* manganese cobalt nickel boride (MnCoNi<sub>2</sub>B<sub>4</sub>) (space group Pm): PBE enthalpy of formation -0.4 eV per atom
* rock-salt hafnium nitride: AM05 mean density of states in a window of roughly ±0.2 eV centred on E<sub>F</sub> 0.298 states/eV per atom, average band velocity magnitude at E<sub>F</sub> 11.10 10⁵ m/s